At the HISS level, the neutral B vacancy (VB) in tetragonal Pd4Pt2Y2B in I4/mmm (periodic cell with 36 atoms) shows a DOS near EF (about ±0.4 eV) of 0.176 states/eV per atom.

According to r²SCAN+D3(BJ), neutral interstitial Al (Al_i) in hexagonal AlCuMg14 in P-6m2 (periodic cell with 48 atoms) has a DOS near EF (about ±0.4 eV) of 0.356 states/eV per atom.

According to PBEsol, P at the N position (PN) (site 1 of 3) in hexagonal Mo3W2N5 in P-6m2 (20% P substitution) has a DOS near EF (about ±0.4 eV) of 0.566 states/eV per atom.

At the PBEsol level, monoclinic PtNiCo3Fe3 in C2/m shows a DOS near EF (about ±0.4 eV) of 1.064 states/eV per atom, a spin polarization around the Fermi energy of -34.65 %, a G_VRH of 105.5 GPa, a Young's modulus E in the Hill approximation of 272.7 GPa, a highest zone-center phonon frequency of the computed cell of 313.6 cm⁻¹ and a maximum spin magnetic moment on a single atom of 2.666 μ_B.

According to TM, the neutral C vacancy (VC) (site 2 of 5) in monoclinic WNb2Zr2C5 in Cm (periodic cell with 30 atoms) has a DOS near EF (about ±0.4 eV) of 0.304 states/eV per atom.

At the PBEsol level, rhombohedral CuLaO3 shows a DOS near EF (about ±0.4 eV) of 0.270 states/eV per atom.

At the r²SCAN level, La at the K position (LaK) in cubic TaHfK2O6 in Fm-3m (1 of 8 replaced) shows a DOS near EF (about ±0.4 eV) of 0.366 states/eV per atom.

According to PBEsol, a neutral V-on-Pd antisite (site 3 of 4) in YV2Pd9 in P4/mmm (24-atom cell) has a DOS near EF (about ±0.4 eV) of 0.887 states/eV per atom, a spin polarization around the Fermi energy of 31.16 %, a cell spin magnetic moment of 2.471 μ_B and a maximum spin magnetic moment on a single atom of 1.255 μ_B.

At the TM level, Nb at the vanadium position (Nb_V) (site 2 of 2) in monoclinic MoWV2Si8 in P2/m (1 of 4 replaced) shows a DOS near EF (about ±0.4 eV) of 0.310 states/eV per atom.

According to HSE06, a neutral In-on-Sc antisite (InSc) in trigonal In3FeSc3Ge2 in P31m (periodic cell with 27 atoms) has a DOS near EF (about ±0.4 eV) of 0.214 states/eV per atom.

According to HSE06, Au at the Pd position (AuPd) in orthorhombic PdNbSi in Pnma (1 of 8 replaced) has a DOS near EF (about ±0.4 eV) of 0.403 states/eV per atom.

At the AM05 level, the neutral Se vacancy (VSe) (site 3 of 3) in trigonal PtTaSSe3 in P3m1 (periodic cell with 24 atoms) shows a DOS near EF (about ±0.4 eV) of 0.414 states/eV per atom.

At the TM level, tetragonal Bi3Sr4Ba2O2 in I4/mmm shows a DOS near EF (about ±0.4 eV) of 0.577 states/eV per atom.

At the r²SCAN level, Ag at the In position (AgIn) in rhombohedral InPdPtLa in R3m (1 of 8 replaced) shows a DOS near EF (about ±0.4 eV) of 0.454 states/eV per atom.

According to r²SCAN, Se at the Te position (SeTe) (site 1 of 2) in monoclinic Sn5Te6 in C2/m (1 of 18 replaced) has a DOS near EF (about ±0.4 eV) of 0.469 states/eV per atom.

According to HSE06, P at the S position (PS) in tetragonal GaCu2AgS4 in I-42m (1 of 16 replaced) has a DOS near EF (about ±0.4 eV) of 0.464 states/eV per atom.

At the PBEsol level, Zn at the Cu position (ZnCu) in orthorhombic CuAg2Co in Pmm2 (1 of 8 replaced) shows a DOS near EF (about ±0.4 eV) of 0.879 states/eV per atom, a spin polarization around the Fermi energy of -64.51 %, a cell spin magnetic moment of 12.75 μ_B and a maximum spin magnetic moment on a single atom of 1.673 μ_B.

At the HSE06 level, P at the O position (PO) (4-fold site) in orthorhombic Nb4BaO6 in Cmmm (1 of 18 replaced) shows a DOS near EF (about ±0.4 eV) of 0.185 states/eV per atom.

At the PBEsol level, the neutral Hf vacancy (VHf) (site 1 of 3) in monoclinic TiNb3Hf3C7 in Cm (periodic cell with 42 atoms) shows a DOS near EF (about ±0.4 eV) of 0.297 states/eV per atom.

At the r²SCAN level, the neutral Ag vacancy (VAg) (16-fold site) in rhombohedral Ag6Pt7 in R-3m (periodic cell with 52 atoms) shows a DOS near EF (about ±0.4 eV) of 0.479 states/eV per atom.

At the MS-PBEl level, a neutral interstitial H atom (H_i) in orthorhombic AlPtIr2Mo12 in Pmm2 (periodic cell with 32 atoms) shows a DOS near EF (about ±0.4 eV) of 0.818 states/eV per atom.

At the HSE06 level, Cl substituting for S in TiSn3S4Te4 in C2/m (1 in 12) shows a DOS near EF (about ±0.4 eV) of 0.266 states/eV per atom.

According to r²SCAN+rVV10, Hf substituting for Ti in Ti2WGe2 in P4/mbm (1 in 12) has a DOS near EF (about ±0.4 eV) of 0.404 states/eV per atom.

At the r²SCAN level, vanadium at the Nb position (site 1 of 2) in tetragonal Sn2MoNb5 in P-4m2 (20% V substitution) shows a DOS near EF (about ±0.4 eV) of 0.987 states/eV per atom.